| Compound | Symmetry | System | Method | Remark | Result |
|---|---|---|---|---|---|
| H-terminated AlN(0001) apart from the reaction site | - | reaction Al(CH3)3(g) + NH2* → NH(Al(CH3)2)* + CH4(g) (exchange with a surface group; the two bonds swap partners) at a surface Al atom, H on three top atoms in four, a neighbouring Al bears H, 1.00 nm² cell | r2SCAN+rVV10 | the surface rearranged as it relaxed | zero-point correction to ΔE<sub>rxn</sub>, from the separated reactants to the separated products 0.01 eV |
| zinc-blende SiGe | F-43m | P on Si's site next to a vacancy of Si, an ordered alloy, charge 0, spin 1/2, about C1 symmetry, nucleus: Ge with 3 Si at 2.40 to 2.41 Å, with the most spin | DD-PBE0 on HSE06 geometries | the ground state is unsure | ∫(ρ↑ − ρ↓) dV over the atom's Voronoi cell 0.343 electrons |